Calculated properties

We ran harmonic transition-state theory on optB88-vdW//rev-vdW-DF2 on the reaction Rh(cyclo[CCHCHCHCH])(CO)2* → Rh(CO)2* + cyclo[CCHCHCHCH]* on Rh(111) (remark: the same calculation in rev-vdW-DF2 missed its lab check on barriers; a ligand is bound by another atom than usual; the saddle has no imaginary mode on a rigid slab) and found that its log10 kf(200 °C) in s⁻¹ is 5.2, its log10 kf(300 °C) in s⁻¹ is 6.5 and its log10 kf(400 °C) in s⁻¹ is 7.4.

When the splitting of Al(CH3)3* into Al(CH3)2* and CH3* on the aluminum-terminated (001) face of theta-CuAl2 after preadsorption of 21.9 copper atoms per square nanometer (periodic surface cell of 1.46 square nanometres) is calculated with harmonic transition-state theory on r2SCAN+rVV10//rev-vdW-DF2 (remark: the same calculation in rev-vdW-DF2 missed its lab check on clean surfaces' barriers; the surface itself rearranges; the layer rearranges into a lower form than its reference; an adsorbed state may be short-lived; the layer has a lower arrangement that the search missed; the barrier may be too high, as the path starts above the reactants' lowest state; counts from the reactant's rearranged layer; the top may be too high, as its layer is in a higher form than the reactant's; the layer is metastable), the log10 kf(200 °C) in s⁻¹ is 8.5, the log10 kf(300 °C) in s⁻¹ is 9.3 and the log10 kf(400 °C) in s⁻¹ is 9.8.

We ran harmonic transition-state theory on r2SCAN+rVV10//rev-vdW-DF2 on the dissociation of Al(acac)* into Al* and acac* on Mo(111) (acac: acetylacetonate) (remark: the same calculation in rev-vdW-DF2 missed its lab check on barriers; DFT didn't follow the whole path) and found that its log10 kf(200 °C) in s⁻¹ is 3.2, its log10 kf(300 °C) in s⁻¹ is 5.0, its log10 kf(400 °C) in s⁻¹ is 6.2 and its log10 of the reverse rate coefficient in s⁻¹ per surface site at 300 °C, for unit coverages of the reacting species is 3.1.

We ran harmonic transition-state theory on r2SCAN+rVV10//rev-vdW-DF2 on the H-transfer step from adsorbed CH3C(C)CHC(CH2)CH2 to the Ru(10-15) surface, CH3C(C)CHC(CH2)CH2* → CH3C(C)CC(CH2)CH2* + H* (remark: the same calculation in rev-vdW-DF2 missed its lab check on barriers) and found that its log10 kf(200 °C) in s⁻¹ is 7.1, its log10 kf(300 °C) in s⁻¹ is 8.3, its log10 kf(400 °C) in s⁻¹ is 9.1 and its log10 of the reverse rate coefficient in s⁻¹ per surface site at 300 °C, for unit coverages of the reacting species is 6.9.

We ran harmonic transition-state theory on rev-vdW-DF2 on the elementary step AlH3Cl* + * → AlH2Cl* + H* on Al3Ti(110) with Al termination (remark: this method missed its lab check on barriers; the saddle is mainly another motion than the bond's breaking) and found that its log10 kf(200 °C) in s⁻¹ is 11.1, its log10 kf(300 °C) in s⁻¹ is 11.4, its log10 kf(400 °C) in s⁻¹ is 11.6 and its log10 of the reverse rate coefficient in s⁻¹ per surface site at 300 °C, for unit coverages of the reacting species is 10.8.

We ran harmonic transition-state theory on r2SCAN+rVV10//rev-vdW-DF2 on cleavage of oxygen from surface-bound MoOCl2, with MoCl2 and O both staying adsorbed, on tetragonal MoSi2(112) terminated by silicon (remark: the same calculation in rev-vdW-DF2 missed its lab check on barriers) and found that its log10 kf(200 °C) in s⁻¹ is 9.1, its log10 kf(300 °C) in s⁻¹ is 9.7, its log10 kf(400 °C) in s⁻¹ is 10.1 and its log10 of the reverse rate coefficient in s⁻¹ per surface site at 300 °C, for unit coverages of the reacting species is 4.6.

When the decomposition of adsorbed cyclo[C(CH2CH3)(SiI3)CHCHCHCH] to surface-bound ethylcyclopentadienyl and SiI3 on the silicon-terminated (011) face of IrSi (lattice constants b < a < c) is calculated with harmonic transition-state theory on RPBE//rev-vdW-DF2, the log10 kf(200 °C) in s⁻¹ is 1.6, the log10 kf(300 °C) in s⁻¹ is 3.9, the log10 kf(400 °C) in s⁻¹ is 5.5, the log10 of the reverse rate coefficient in s⁻¹ per surface site at 300 °C, for unit coverages of the reacting species is -8.7 and the log10 of the reaction probability per gas-surface collision at 300 °C is -16.5.

When the elementary step Si2Cl6* → SiCl2SiCl3* + Cl* over the silicon-terminated (021) facet of C49-phase TiSi2 (axis convention a < c < b) is calculated with harmonic transition-state theory on rev-vdW-DF2 (remark: this method missed its lab check on barriers), the log10 kf(200 °C) in s⁻¹ is 8.0, the log10 kf(300 °C) in s⁻¹ is 8.8, the log10 kf(400 °C) in s⁻¹ is 9.3, the log10 of the reverse rate coefficient in s⁻¹ per surface site at 300 °C, for unit coverages of the reacting species is -1.7 and the log10 of the reaction probability per gas-surface collision at 300 °C is -4.5.

We ran harmonic transition-state theory on optB88-vdW//rev-vdW-DF2 on the reaction SiN(CH3)2* → N(CH3)2* + Si* on Si-terminated HfSi(210) (axes b < c < a) (remark: the same calculation in rev-vdW-DF2 missed its lab check on barriers) and found that its log10 kf(200 °C) in s⁻¹ is 5.1, its log10 kf(300 °C) in s⁻¹ is 6.6, its log10 kf(400 °C) in s⁻¹ is 7.7 and its log10 of the reverse rate coefficient in s⁻¹ per surface site at 300 °C, for unit coverages of the reacting species is 7.8.

We ran harmonic transition-state theory on optB88-vdW//rev-vdW-DF2 on cyclo[C(CH2CH3)(SiCl2)CHCHCHCH]_ads → cyclo[C(CH2CH3)(SiCl)CHCHCHCH]_ads + Cl_ads at the Ni/Si-terminated NiSi(111) surface (remark: the same calculation in rev-vdW-DF2 missed its lab check on barriers; the saddle has no imaginary mode on a rigid slab; the barrier may be too low, as DFT didn't follow the whole path) and found that its log10 kf(200 °C) in s⁻¹ is 10.7, its log10 kf(300 °C) in s⁻¹ is 11.0 and its log10 kf(400 °C) in s⁻¹ is 11.2.

We ran harmonic transition-state theory on RPBE//rev-vdW-DF2 on the elementary step Ta(NH3)F4* → Ta(NH2)(HF)F3* on the N termination of ε-TaN(10-11) (remark: only an estimate, as no saddle converged) and found that its log10 kf(200 °C) in s⁻¹ is -8.1, its log10 kf(300 °C) in s⁻¹ is -4.2, its log10 kf(400 °C) in s⁻¹ is -1.5 and its common logarithm of the rate constant of the back reaction in s⁻¹ at 300 °C is 3.4.

We ran harmonic transition-state theory on rev-vdW-DF2 on the reaction CH2NH* → CHNH* + H* on Cu(111) (remark: this method missed its lab check on barriers) and found that its log10 kf(200 °C) in s⁻¹ is 1.6, its log10 kf(300 °C) in s⁻¹ is 3.4, its log10 kf(400 °C) in s⁻¹ is 4.7, its log10 of the reverse rate coefficient in s⁻¹ per surface site at 300 °C, for unit coverages of the reacting species is 7.3 and its log10 of the reaction probability per gas-surface collision at 300 °C is -6.5.